Computed values

DFT (r2SCAN) predicts that BeCd4Te5 (I-4, No. 82) has a C33 of 59.73 GPa, a C44 of 24.22 GPa, a Hill-averaged Poisson ratio of 0.321, a longitudinal sound speed in the polycrystalline material of 3.458 km/s, an isotropic aggregate VS of 1.776 km/s and a θD from the mean sound velocity of 186.1 K.

DFT (r2SCAN) predicts that TaTi4W5 (P4/mmm, No. 123) has a C33 of 262.4 GPa, a C44 of 46.52 GPa, a Hill-averaged Poisson ratio of 0.403, a longitudinal sound speed in the polycrystalline material of 4.469 km/s, an isotropic aggregate VS of 1.802 km/s and a θD from the mean sound velocity of 240.8 K.

hybrid DFT (HSE06) gives Cr4Sn (I4/m, No. 87) a C33 of 426.2 GPa, a C44 of 140.2 GPa, a Hill-averaged Poisson ratio of 0.260, a longitudinal sound speed in the polycrystalline material of 6.910 km/s, an isotropic aggregate VS of 3.934 km/s and a θD from the mean sound velocity of 556.8 K.

DFT (r2SCAN) gives LaNi2TaO6 (R3, No. 146) a C33 of 192.8 GPa, a C44 of 59.38 GPa, a maximum atom-resolved spin moment of 1.609 Bohr magnetons, a Hill-averaged Poisson ratio of 0.319, a longitudinal sound speed in the polycrystalline material of 5.497 km/s and an isotropic aggregate VS of 2.835 km/s.

hybrid DFT (HSE06) predicts that CaAl2Te4 (I422) has a C33 of 81.88 GPa, a C44 of 19.08 GPa and a Hill-averaged Poisson ratio of 0.288.

DFT (r2SCAN) gives Ru2AgNiAl4 (P4mm) a C33 of 201.0 GPa, a C44 of 96.04 GPa, a Hill-averaged Poisson ratio of 0.274, a longitudinal sound speed in the polycrystalline material of 6.170 km/s, an isotropic aggregate VS of 3.443 km/s and a θD from the mean sound velocity of 477.6 K.

DFT (PBEsol) predicts that BaZnCd6 (P4/mmm, No. 123) has a C33 of 80.90 GPa, a C44 of 12.41 GPa, a Hill-averaged Poisson ratio of 0.356, a longitudinal sound speed in the polycrystalline material of 3.013 km/s, an isotropic aggregate VS of 1.423 km/s and a θD from the mean sound velocity of 163.8 K.

DFT (r2SCAN) gives Rb2AgCoCl6 (P-3m1, No. 164) a C33 of 31.47 GPa, a C44 of 1.88 GPa and a Hill-averaged Poisson ratio of 0.302.

DFT (PBEsol) predicts that Ta2W2Ru (I4/mmm, No. 139) has a C33 of 433.9 GPa, a C44 of 113.4 GPa, a Hill-averaged Poisson ratio of 0.336, a longitudinal sound speed in the polycrystalline material of 4.932 km/s, an isotropic aggregate VS of 2.450 km/s and a θD from the mean sound velocity of 325.1 K.

DFT (PBEsol) predicts that Ir4Hg3Si (I4/mmm, No. 139) has a C33 of 250.5 GPa, a C44 of 46.85 GPa, a Hill-averaged Poisson ratio of 0.415, a longitudinal sound speed in the polycrystalline material of 3.777 km/s, an isotropic aggregate VS of 1.439 km/s and a θD from the mean sound velocity of 193.7 K.

rev-vdW-DF2 gives AlSbSe2Te (P3m1, No. 156) a C33 of 53.46 GPa, a C44 of 11.83 GPa and a Hill-averaged Poisson ratio of 0.285.

DFT (PBEsol) gives Ba2TaSnO6 (P4/mmm) a C33 of 200.8 GPa, a C44 of 66.12 GPa, a Hill-averaged Poisson ratio of 0.247, a longitudinal sound speed in the polycrystalline material of 5.527 km/s, an isotropic aggregate VS of 3.204 km/s and a θD from the mean sound velocity of 435.5 K.

DFT (r2SCAN) predicts that CuZnAs (P63mc, No. 186) has a C33 of 104.8 GPa, a C44 of 20.37 GPa, a Hill-averaged Poisson ratio of 0.334, a longitudinal sound speed in the polycrystalline material of 4.359 km/s, an isotropic aggregate VS of 2.175 km/s and a θD from the mean sound velocity of 278.3 K.

DFT (r2SCAN) gives B2PSb (I-42d, No. 122) (on the lattice of B2PAs) a C33 of 373.1 GPa, a C44 of 186.0 GPa, a Hill-averaged Poisson ratio of 0.228, a longitudinal sound speed in the polycrystalline material of 8.626 km/s, an isotropic aggregate VS of 5.120 km/s and a θD from the mean sound velocity of 725.1 K.

rev-vdW-DF2 predicts that Cu2TeBr6 (R-3) has a C33 of 22.03 GPa, a C44 of 5.16 GPa and a Hill-averaged Poisson ratio of 0.298.

DFT (PBEsol) predicts that Ba3Mg2Cu2Sb4 (P-3m1, No. 164) has a C33 of 68.94 GPa, a C44 of 31.00 GPa, a Hill-averaged Poisson ratio of 0.233, a longitudinal sound speed in the polycrystalline material of 3.915 km/s, an isotropic aggregate VS of 2.310 km/s and a θD from the mean sound velocity of 246.6 K.